Simulation summary

compound & space group & system & method & result \\
\hline
Cs2AgTlCl6 & Fm-3m & - & DFT-r2SCAN & highest zone-centre vibration of the computed cell 239.2 cm⁻¹ \\
Sr₂ZnAsSb & P2₁/m & - & DFT-HSE06 & highest zone-centre vibration of the computed cell 261.0 cm⁻¹ \\
rubidium hydroselenide & P-1 & - & DFT-PBEsol & highest zone-centre vibration of the computed cell 2276 cm⁻¹ \\
Si₂SO₃ & C2 & - & r²SCAN+D3(BJ)-ATM & highest zone-centre vibration of the computed cell 1070 cm⁻¹; energy of mixing from SiS2 and SiO2 in the I-42d structure 59.51 meV/atom \\
CaAuP & Cmcm & - & PET-OMat-S+D3(BJ) (machine-learned potential) & highest zone-centre vibration of the computed cell 330.9 cm⁻¹ \\
orthorhombic arsenic & - & - & r²SCAN+D3(BJ) & highest zone-centre vibration of the computed cell 271.2 cm⁻¹ \\
Rb₂CrF₅ & P4/mmm & +3% biaxial strain in the (001) plane & DFT-r2SCAN & highest zone-centre vibration of the computed cell 626.6 cm⁻¹; largest spin moment on one atom 2.530 μB; energy relative to the unstrained cell 4.606 meV/atom; mean in-plane stress, positive in tension 1.250 GPa \\
Ba₂P & I4/mmm & - & DFT-r2SCAN & highest zone-centre vibration of the computed cell 217.3 cm⁻¹ \\